First-principles data

C₄H₆Mn₂O₆ in P2₁/c, no. 14, (10-2) face, outermost layer H, subsurface O, from the bulk band edges by r²SCAN+U+rVV10 → ionization potential 5.16 eV
Mn2 Na3 O6 Sb1 in C2/m, no. 12, (010) face, outermost layer NaMn, subsurface 2 O, from the bulk band edges by r²SCAN+U → ionization potential 3.90 eV
Cd1 Hg1 Se2 in Cm, no. 8, (30-1) face, outermost layer half a layer of Cd1 Hg1 Se2, subsurface Cd1 Hg1 Se2, from the bulk band edges by HSE06 → ionization potential 6.12 eV
monoclinic NiP₂ in C2/c, no. 15, (100) face, outermost layer P, subsurface Ni, from the bulk band edges by r2SCAN → ionization potential 5.31 eV